Simulation summary

1. lithium iodate in P3, neutral interstitial H atom, pure-element reservoirs, 30-atom supercell: PBEsol+D3(BJ) (remark: doubtful: it includes the strain energy of another functional's geometry) defect formation energy 0.09 eV
2. LaCu4AsP2 in P4/nmm, neutral Cu on the La site, pure-element reservoirs, 32-atom supercell: PET-MAD-S 1.6 (machine-learned potential) defect formation energy 4.12 eV
3. Sr3Cu2Fe2As4 in P-3m1, neutral Sr vacancy (next to 6 As, 3 Cu and 3 Fe), pure-element reservoirs, 33-atom supercell: BEEF-vdW (remark: doubtful: it includes the strain energy of another functional's geometry) defect formation energy 3.04 eV
4. ordered SnPtS1.5Se2.5 in P3m1, neutral Pt vacancy (next to 6 Se), pure-element reservoirs, 48-atom supercell: r²SCAN+rVV10 defect formation energy 4.03 eV
5. CsMg2Zn2As3 in P-4m2, neutral Cs self-interstitial, pure-element reservoirs, 32-atom supercell: r2SCAN defect formation energy 5.77 eV
6. ScNi4As2 in P42/mnm, neutral Ni vacancy, 28-atom cell, from the pure elements: PBEsol defect formation energy 0.92 eV
7. Sc4InBiO in P2_1/m, neutral Sc vacancy (site 3 of 3), pure-element reservoirs, 28-atom supercell: HSE06 (remark: doubtful: it includes the strain energy of another functional's geometry) defect formation energy 0.52 eV
8. ScZrTiAl in P4/nmm, neutral Zr vacancy, pure-element reservoirs, 32-atom supercell: PET-OMat-S (machine-learned potential) defect formation energy 2.55 eV
9. TaNb2Si2 in P4/mbm, neutral Si vacancy, pure-element reservoirs, 30-atom supercell: HSE06 (remark: doubtful: it includes the strain energy of another functional's geometry) defect formation energy 2.18 eV
10. PdNiAuIn2 in P3m1, neutral Ni on the Pd site (next to 4 Au, 4 In and 3 Pd), pure-element reservoirs, 30-atom supercell: PET-OMat-S (machine-learned potential) defect formation energy 0.57 eV
11. AgAl in C2/m, neutral Al vacancy (next to 4 Ag and 8 Al), 24-atom cell, Ag-rich: MACE-MPA-0 (machine-learned potential) defect formation energy 0.44 eV
12. MgZn5S5Se in Pm, neutral S vacancy (site 2 of 5), pure-element reservoirs, 24-atom supercell: PET-OMAD-S (machine-learned potential) defect formation energy 3.74 eV
13. MgPb2SnTe4 in P2/m, neutral interstitial Li atom, pure-element reservoirs, 32-atom supercell: r2SCAN defect formation energy -0.07 eV
14. VPt5Ni6 in Immm, neutral vanadium on the Pt site (site 2 of 3), pure-element reservoirs, 36-atom supercell: PET-OMat-S (machine-learned potential) defect formation energy -0.96 eV
15. FeAlSi in I4mm, neutral Si vacancy, 27-atom cell, from the pure elements: PBEsol defect formation energy 0.04 eV
16. Hf3Nb4C2N5 in Cm, neutral N vacancy (site 3 of 5), pure-element reservoirs, 42-atom supercell: r2SCAN (remark: doubtful) defect formation energy 3.18 eV